DFT results

Within r²SCAN, LaIr3B2 [P6/mmm] is found to have a magnetic moment per atom of 0.00 Bohr magnetons per atom.
Ir3RhSr2 [No. 166] was studied in r²SCAN, where its magnetic moment per atom equals 0.00 Bohr magnetons per atom.
Within r²SCAN+rVV10, Mo2N3 [No. 187] is found to have a magnetic moment per atom of 0.00 Bohr magnetons per atom.
Ba2Pd [Fm-3m] was studied in r²SCAN+rVV10, where its magnetic moment per atom equals 0.00 Bohr magnetons per atom.
Within r²SCAN+rVV10, AgLuTe2 [No. 156] is found to have a magnetic moment per atom of 0.00 Bohr magnetons per atom.
Within r²SCAN, F2N2Te2Th3 [No. 164] is found to have a magnetic moment per atom of 0.00 Bohr magnetons per atom.
Within r²SCAN, K2NbTe8Zr11 [No. 65] is found to have a magnetic moment per atom of 0.00 Bohr magnetons per atom.
Within GGA-PBEsol, NaBaMgCu [P4/nmm] is found to have a magnetic moment per atom of 0.00 Bohr magnetons per atom.
Within r²SCAN+rVV10, CaLu2O4 [No. 62] is found to have a magnetic moment per atom of 0.00 Bohr magnetons per atom.
Within r²SCAN, Au2MgS2 [No. 92] is found to have a magnetic moment per atom of 0.00 Bohr magnetons per atom.
Within r²SCAN+rVV10, H2O2Ra [No. 5] is found to have a magnetic moment per atom of 0.00 Bohr magnetons per atom.
Within r²SCAN, RbLaO2 [P63/mmc] is found to have a magnetic moment per atom of 0.00 Bohr magnetons per atom.
F4LiPm [No. 88] was studied in r²SCAN (remark: 4f moments left out), where its magnetic moment per atom equals 0.00 Bohr magnetons per atom.
layered alpha-AlLiO2 was studied in r²SCAN+rVV10, where its magnetic moment per atom equals 0.00 Bohr magnetons per atom.
NbPd8Ti [No. 166] was studied in r²SCAN, where its magnetic moment per atom equals 0.00 Bohr magnetons per atom.
Within r²SCAN, NbPSe [No. 71] is found to have a magnetic moment per atom of 0.00 Bohr magnetons per atom.